Simulation summary

At the r2SCAN molecular dynamics level, the recoil ejection of Pt from the surface of bare Pt(110) (kick along the outward normal to the Pt atom, which has 7 Pt-Pt bonds to the surface and is outermost, 0.87 nm² cell at 0 K, one trajectory after a recoil of 6.973 eV) shows a kinetic energy of Pt along the surface normal at t = 236.06 fs of 0.50 eV and a kinetic energy of Pt along the surface normal at t = 314.06 fs of 0.29 eV.